- amorphous HfO2 between Ti3AlC(001) electrodes, Al atom (bonded to 1 O at 1.84 Å and 8 Ti at 2.67 to 3.21 Å; bonded to the added O; 4.1 Å into the electrode from the electrode's outer plane) at interstitial O (4.0 Å into the electrode from the electrode's outer plane) in a stack: PBEsol ΔSCF on r²SCAN geometries (remark: atoms' shifts narrowly missed their lab check; one small model of the interface; the stack's own moments are left out; the frozen core made Al's shifts 12% off in test molecules) core-level Al 2p binding-energy shift (relative to the same atom without the defect) 0.50 eV, initial-state part of the Al 2p shift (relative to the same atom without the defect) 0.39 eV, final-state (screening) part of the Al 2p shift (relative to the same atom without the defect) 0.11 eV
- tetragonal strontium titanium oxide, Al dopant on a Ti site next to a Mg dopant on a Ti site, charge -1, atom: Al with 6 O at 1.80 to 1.95 Å, part of the defect: HSE06 ΔSCF on r²SCAN geometries (remark: such values missed their lab check, which had only other elements) core-level Al 2p binding-energy shift (relative to Al on Ti's site at charge -1) 0.00 eV
- a-Al$_2$O$_3$ between two TiN(001) contacts, Al atom (bonded to 3 O at 1.84 to 1.87 Å; 1.6 Å from the defect's centre; 3.6 Å into the amorphous Al2O3 from the electrode's outer plane) at an O vacancy (2.2 Å into the amorphous Al2O3 from the electrode's outer plane) in a stack: r²SCAN ΔSCF (remark: atoms' shifts narrowly missed their lab check; one small model of the interface; the stack has a lower, rebuilt form; the frozen core made Al's shifts 12% off in test molecules) core-level Al 2p binding-energy shift (relative to the same atom without the defect) -1.17 eV
- HfZrO4 in Pc, Al on Hf's site next to Sr on Hf's site, polar orthorhombic phase, Hf and Zr in alternate (001) planes, charge -3, atom: Al with 5 O at 1.82 to 2.18 Å, part of the defect: PBEsol ΔSCF on r²SCAN geometries (remark: such values missed their lab check, which had only other elements) core-level Al 2p binding-energy shift (relative to Al on Hf's site at charge -1) -0.44 eV
- amorphous Al$_2$O$_3$ film on amorphous In$_3$GaZn$_2$O$_8$, Al atom (bonded to 3 O at 1.76 to 1.86 Å and 1 Al at 2.77 Å; 1.5 Å from the defect's centre; 2.0 Å into the amorphous Al2O3 from the interface) at an O vacancy (charge 0; 2.1 Å into the amorphous Al2O3 from the interface) in a stack: HSE06 ΔSCF (remark: atoms' shifts narrowly missed their lab check; one small model of the interface; the frozen core made Al's shifts 12% off in test molecules) core-level Al 2p binding-energy shift (relative to the same atom without the defect) -0.30 eV
- Si$_3$N$_4$/Al$_{0.25}$Ga$_{0.75}$N (polar faces), Al atom (bonded to 4 N at 1.80 to 1.95 Å; 3.7 Å from the defect's centre; 1.4 Å into the Al0.25Ga0.75N from the interface at the N face (000-1) of Al0.25Ga0.75N) at interstitial H (charge -1; 4.6 Å into the Al0.25Ga0.75N from the interface at the N face (000-1) of Al0.25Ga0.75N) in a stack: HSE06 ΔSCF (remark: atoms' shifts narrowly missed their lab check; one small model of the interface; the frozen core made Al's shifts 12% off in test molecules) core-level Al 2p binding-energy shift (relative to the mean line inside the Al0.25Ga0.75N without the defect) -0.61 eV
- 4H-silicon carbide in P6$_3$mc, #186, Al dopant on a Si site next to a Cl dopant on a C site, 4H polytype, charge -2, on the C site with 4 Si at 1.88 to 1.90 Å and the Si site with 4 C at 1.88 to 1.89 Å, atom: Al with 3 C at 1.92 to 1.93 Å and 1 Cl at 2.23 Å, part of the defect: r²SCAN ΔSCF (remark: such values missed their lab check, which had only other elements) core-level Al 2p binding-energy shift (relative to Al on Si's site at charge -1) 0.70 eV, initial-state part of the Al 2p shift (relative to Al on Si's site at charge -1) 0.69 eV, final-state (screening) part of the Al 2p shift (relative to Al on Si's site at charge -1) 0.01 eV
- amorphous Al$_2$O$_3$ film on amorphous SiO$_2$, Al atom (bonded to 1 H at 1.61 Å and 3 O at 1.72 to 1.83 Å; bonded to the added H; 2.4 Å into the amorphous Al2O3 from the interface) at an O vacancy with added 2 H (charge 0; 0.8 Å into the amorphous Al2O3 from the interface) in a stack: r²SCAN ΔSCF on HSE06 geometries (remark: atoms' shifts narrowly missed their lab check; one small model of the interface; the frozen core made Al's shifts 12% off in test molecules) core-level Al 2p binding-energy shift (relative to the mean line inside the amorphous Al2O3 without the defect) -0.19 eV
- amorphous Al$_2$O$_3$ film on amorphous InGa$_3$Zn$_2$O$_8$, Al atom (bonded to 4 O at 1.74 to 1.78 Å; 2.2 Å from the defect's centre; 0.1 Å into the amorphous InGa3Zn2O8 from the interface) at an O vacancy (charge 0; 0.2 Å into the amorphous InGa3Zn2O8 from the interface) in a stack: PBEsol ΔSCF on HSE06 geometries (remark: atoms' shifts narrowly missed their lab check; one small model of the interface; the frozen core made Al's shifts 12% off in test molecules; includes this model's interface dipole) core-level Al 2p binding-energy shift (relative to the mean line inside the amorphous Al2O3 without the defect) -0.10 eV, initial-state part of the Al 2p shift (relative to the mean line inside the amorphous Al2O3 without the defect) 0.07 eV, final-state (screening) part of the Al 2p shift (relative to the mean line inside the amorphous Al2O3 without the defect) -0.17 eV
- Al$_2$O$_3$/Al$_{0.25}$Ga$_{0.75}$N(0001) stack, Al atom (bonded to 1 H at 1.73 Å and 4 N at 1.93 to 1.99 Å; bonded to the added H; 4.2 Å into the Al0.25Ga0.75N from the interface at the N face (000-1) of Al0.25Ga0.75N) at interstitial H (charge -1; 4.8 Å into the Al0.25Ga0.75N from the interface at the N face (000-1) of Al0.25Ga0.75N) in a stack: HSE06 ΔSCF (remark: atoms' shifts narrowly missed their lab check; one small model of the interface; the glass has partly ordered; the frozen core made Al's shifts 12% off in test molecules) core-level Al 2p binding-energy shift (relative to the mean line inside the Al0.25Ga0.75N without the defect) -0.63 eV
- alpha-quartz silicon dioxide in P3$_2$21, #154, Al dopant on a Si site next to a Li interstitial, charge 0, atom: Al with 4 O at 1.70 to 1.77 Å and 1 Li at 2.60 Å, part of the defect: PBEsol ΔSCF on r²SCAN geometries (remark: such values missed their lab check, which had only other elements) core-level Al 2p binding-energy shift (relative to Al on Si's site at charge -1) 1.32 eV
- Al$_2$O$_3$/GaN(0001) stack, Al atom (bonded to 5 O at 1.82 to 2.05 Å; 2.2 Å from the defect's centre; 2.1 Å into the amorphous Al2O3 from the interface at the Ga face (0001) of GaN) at an O vacancy (charge 0; 1.1 Å into the amorphous Al2O3 from the interface at the Ga face (0001) of GaN) in a stack: PBEsol ΔSCF on HSE06 geometries (remark: atoms' shifts narrowly missed their lab check; one small model of the interface; the glass has partly ordered; the frozen core made Al's shifts 12% off in test molecules) core-level Al 2p binding-energy shift (relative to the same atom without the defect) -0.06 eV, initial-state part of the Al 2p shift (relative to the same atom without the defect) 0.09 eV, final-state (screening) part of the Al 2p shift (relative to the same atom without the defect) -0.15 eV
- h-boron nitride in P6$_3$/mmc, #194, Al dopant on a B site next to a Si dopant on a B site, at the measured lattice, charge +1, atom: Al with 4 N at 1.75 to 2.09 Å, part of the defect: HSE06 ΔSCF on r²SCAN geometries (remark: such values missed their lab check, which had only other elements) core-level Al 2p binding-energy shift (relative to Al on B's site at charge 0) 1.05 eV
- aluminum arsenide, C dopant on an As site next to a Te dopant on an As site, charge 0, atom: Al with 1 C at 1.99 Å, 2 As at 2.50 Å and 1 Te at 2.77 Å, 2.0 Å from the defect: PBEsol ΔSCF on r²SCAN geometries (remark: such values missed their lab check, which had only other elements; one k-point can split like atoms by about 0.3 eV) core-level Al 2p binding-energy shift (relative to the perfect crystal) 0.25 eV
- metal-insulator-metal stack (amorphous Al$_2$O$_3$, TaN(001) electrodes, O excess of 4.8 atoms/nm²), Al atom (bonded to 4 O at 1.74 to 1.84 Å; 2.0 Å from the defect's centre; 4.0 Å into the amorphous Al2O3 from the electrode's outer plane) at an O vacancy (2.0 Å into the amorphous Al2O3 from the electrode's outer plane) in a stack: r²SCAN ΔSCF (remark: atoms' shifts narrowly missed their lab check; one small model of the interface; the stack has a lower, rebuilt form; includes a wider rearrangement of the stack; the shift's zero is unsure by a few tenths of an eV; the frozen core made Al's shifts 12% off in test molecules) core-level Al 2p binding-energy shift (relative to the mean line 3 to 5.5 Å from the metal in the amorphous Al2O3 without the defect) 0.07 eV
- gallium(III) nitride, Al dopant on a Ga site next to a F dopant on a N site, charge 0, atom: Al with 1 F at 1.75 Å and 3 N at 1.85 to 1.86 Å, part of the defect: HSE06 ΔSCF on r²SCAN geometries (remark: such values missed their lab check, which had only other elements) core-level Al 2p binding-energy shift (relative to Al on Ga's site at charge 0) 0.59 eV
- Al$_2$SiO$_5$/GaN(0001) stack, Al atom (bonded to 5 O at 1.75 to 1.96 Å; bonded to the added O; 2.8 Å into the amorphous Al2SiO5 from the interface at the Ga face (0001) of GaN) at a Ga dangling bond (backed by three N) with added OH (charge 0; 0.2 Å into the amorphous Al2SiO5 from the interface at the Ga face (0001) of GaN) in a stack: r²SCAN ΔSCF on HSE06 geometries (remark: atoms' shifts narrowly missed their lab check; one small model of the interface; the frozen core made Al's shifts 12% off in test molecules) core-level Al 2p binding-energy shift (relative to the mean line inside the amorphous Al2SiO5 without the defect) -0.80 eV
- amorphous Al$_2$O$_3$ film on amorphous InGaZnO$_4$, Al atom (bonded to 4 O at 1.75 to 1.99 Å; 3.8 Å from the defect's centre; 2.9 Å into the amorphous Al2O3 from the interface) at an O vacancy with added F (charge +1; 0.9 Å into the amorphous Al2O3 from the interface) in a stack: r²SCAN ΔSCF on HSE06 geometries (remark: atoms' shifts narrowly missed their lab check; one small model of the interface; includes a wider rearrangement of the stack; atoms move off their sites; the frozen core made Al's shifts 12% off in test molecules) core-level Al 2p binding-energy shift (relative to the mean line inside the amorphous Al2O3 without the defect) 0.90 eV
- MgO in Fm-3m, Al on Mg's site next to Li on Mg's site, charge 0, atom: Al with 6 O at 1.93 to 2.02 Å, part of the defect: r²SCAN ΔSCF (remark: such values missed their lab check, which had only other elements) core-level Al 2p binding-energy shift (relative to Al on Mg's site at charge +1) -0.43 eV, initial-state part of the Al 2p shift (relative to Al on Mg's site at charge +1) -0.43 eV, final-state (screening) part of the Al 2p shift (relative to Al on Mg's site at charge +1) 0.00 eV
- (001)Si/Al$_2$O$_3$ structure, Al atom (bonded to 4 O at 1.69 to 1.82 Å; 3.3 Å from the defect's centre; 2.7 Å into the amorphous Al2O3 from the interface) at a Si dangling bond (backed by two Si and one O) with P in place of the Si (charge 0; 0.5 Å into the Si from the interface) in a stack: PBEsol ΔSCF on HSE06 geometries (remark: atoms' shifts narrowly missed their lab check; one small model of the interface; the frozen core made Al's shifts 12% off in test molecules) core-level Al 2p binding-energy shift (relative to the same atom without the defect) -0.08 eV, initial-state part of the Al 2p shift (relative to the same atom without the defect) -0.04 eV, final-state (screening) part of the Al 2p shift (relative to the same atom without the defect) -0.04 eV
- Al$_2$O$_3$ (amorphous) on Ga$_2$O$_3$(-201) (β phase), Al atom (bonded to 4 O at 1.75 to 1.83 Å; 2.4 Å from the defect's centre; 2.3 Å into the amorphous Al2O3 from the interface) at an O vacancy with added 2 H (charge +2; 0.6 Å into the amorphous Al2O3 from the interface) in a stack: r²SCAN ΔSCF on HSE06 geometries (remark: atoms' shifts narrowly missed their lab check; one small model of the interface; the glass has partly ordered; atoms move off their sites; the frozen core made Al's shifts 12% off in test molecules) core-level Al 2p binding-energy shift (relative to the mean line inside the amorphous Al2O3 without the defect) 1.33 eV
- bixbyite indium sesquioxide in Ia-3, #206, Al dopant on an In site next to a Mo dopant on an In site, charge +3, on the In site with 6 O at 2.18 Å and the In site with 6 O at 2.13 to 2.23 Å, atom: Al with 5 O at 1.85 to 1.97 Å, part of the defect: r²SCAN ΔSCF (remark: such values missed their lab check, which had only other elements) core-level Al 2p binding-energy shift (relative to Al on In's site at charge 0) 0.97 eV, initial-state part of the Al 2p shift (relative to Al on In's site at charge 0) 0.95 eV, final-state (screening) part of the Al 2p shift (relative to Al on In's site at charge 0) 0.02 eV
- carbon in Fd-3m, #227, substitutional Al next to substitutional B, charge 0, atom: Al with 3 C at 1.78 Å and 1 B at 1.93 Å, part of the defect: PBEsol ΔSCF on r²SCAN geometries (remark: such values missed their lab check, which had only other elements; one k-point can split like atoms by about 0.3 eV) core-level Al 2p binding-energy shift (relative to Al on C's site at charge -1) 2.28 eV
- Si2N2O in Cmc21, Al on Si's site next to F on O's site, charge 0, atom: Al with 3 N at 1.79 to 1.80 Å and 1 F at 1.83 Å, part of the defect: r²SCAN ΔSCF (remark: such values missed their lab check, which had only other elements) core-level Al 2p binding-energy shift (relative to Al on Si's site at charge -1) 1.60 eV, initial-state part of the Al 2p shift (relative to Al on Si's site at charge -1) 1.59 eV, final-state (screening) part of the Al 2p shift (relative to Al on Si's site at charge -1) 0.01 eV
- amorphous Al2O3 on bixbyite In2O3(001), Al atom (bonded to 4 O at 1.71 to 1.81 Å; 2.5 Å from the defect's centre; 0.7 Å into the amorphous Al2O3 from the interface) at an O vacancy (charge +2; 1.9 Å into the amorphous Al2O3 from the interface) in a stack: r²SCAN ΔSCF on HSE06 geometries (remark: atoms' shifts narrowly missed their lab check; one small model of the interface; includes a wider rearrangement of the stack; the frozen core made Al's shifts 12% off in test molecules) core-level Al 2p binding-energy shift (relative to the same atom without the defect) 0.56 eV
- wurtzite AlN in P63mc, Sc on Al's site next to interstitial H, charge +1, atom: Al with 4 N at 1.85 to 1.96 Å, 2.0 Å from the defect: HSE06 ΔSCF on r²SCAN geometries (remark: such values missed their lab check, which had only other elements) core-level Al 2p binding-energy shift (relative to the perfect crystal) 0.89 eV
- amorphous HfO2 on amorphous Al2O3, Al atom (bonded to 4 O at 1.81 to 2.06 Å; 1.7 Å from the defect's centre; at the interface) at an O vacancy (charge -2; 0.5 Å into the amorphous HfO2 from the interface) in a stack: r²SCAN ΔSCF on HSE06 geometries (remark: atoms' shifts narrowly missed their lab check; one small model of the interface; includes a wider rearrangement of the stack; the frozen core made Al's shifts 12% off in test molecules) core-level Al 2p binding-energy shift (relative to the same atom without the defect) -1.33 eV
- alpha-aluminium oxide, C dopant on an O site next to a Cu interstitial, charge -1, atom: Al with 5 O at 1.84 to 2.30 Å and 1 C at 1.86 Å, 1.9 Å from the defect: r²SCAN ΔSCF (remark: such values missed their lab check, which had only other elements) core-level Al 2p binding-energy shift (relative to the perfect crystal) -1.72 eV, initial-state part of the Al 2p shift (relative to the perfect crystal) -1.43 eV, final-state (screening) part of the Al 2p shift (relative to the perfect crystal) -0.29 eV
- hexagonal lanthanum(III) oxide, Al dopant on a La site next to an O vacancy defect, charge +2, on the O site with 6 La at 2.73 Å and the O site with 4 La at 2.37 to 2.45 Å, atom: Al with 4 O at 1.80 to 1.82 Å, part of the defect: r²SCAN ΔSCF (remark: such values missed their lab check, which had only other elements) core-level Al 2p binding-energy shift (relative to Al on La's site at charge 0) 0.09 eV, initial-state part of the Al 2p shift (relative to Al on La's site at charge 0) 0.08 eV, final-state (screening) part of the Al 2p shift (relative to Al on La's site at charge 0) 0.01 eV
- SiO$_2$/Al$_{0.25}$Ga$_{0.75}$N (polar faces), Al atom (bonded to 1 F at 1.67 Å and 3 N at 1.86 to 1.89 Å; bonded to the added F; 0.9 Å into the Al0.25Ga0.75N from the interface at the metal face (0001) of Al0.25Ga0.75N) at a Ga dangling bond (backed by three N) with added F (charge 0; at the interface at the metal face (0001) of Al0.25Ga0.75N) in a stack: PBEsol ΔSCF on HSE06 geometries (remark: atoms' shifts narrowly missed their lab check; one small model of the interface; the passivant doesn't stay bonded at the defect; the defect has rebonded away from its first site; the frozen core made Al's shifts 12% off in test molecules) core-level Al 2p binding-energy shift (relative to the mean line inside the Al0.25Ga0.75N without the defect) -0.41 eV, initial-state part of the Al 2p shift (relative to the mean line inside the Al0.25Ga0.75N without the defect) -0.76 eV, final-state (screening) part of the Al 2p shift (relative to the mean line inside the Al0.25Ga0.75N without the defect) 0.35 eV
- rhombohedral lanthanum aluminum oxide, Mg dopant on an Al site next to a H interstitial, charge -2, atom: Al with 6 O at 1.83 to 1.93 Å, 2.8 Å from the defect: PBEsol ΔSCF on r²SCAN geometries (remark: such values missed their lab check, which had only other elements) core-level Al 2p binding-energy shift (relative to the perfect crystal) -0.35 eV